Simulation summary

PET-OMat-S (machine-learned potential) gives cubic Li₃SbTe₄ in No. 221 a heat of formation of -0.3 eV per atom.
r2SCAN predicts that orthorhombic Pd₃Ag₃Sn₂ in No. 25 (remark: doubtful: it includes the strain energy of another functional's geometry) has a heat of formation of -0.2 eV per atom.
PBE gives rhombohedral Cs₂TlGaBr₃F₃ in No. 160 a CBM effective mass of 0.42 m₀.
LDA gives trigonal Si₂CGe in No. 156 (external pressure of 16 GPa) an average volume per atom of 12 Å³/atom.